First-principles data

DFT-r2SCAN predicts that the (312) facet of Nb6SnSb [Pm-3] has a surface energy of 2.17 J/m². DFT-r2SCAN predicts that the (110) facet of GaP has a surface energy of 0.91 J/m². As measured, it has a surface energy of 0.94 J/m² ((110) face, fracture energy, fracture experiments).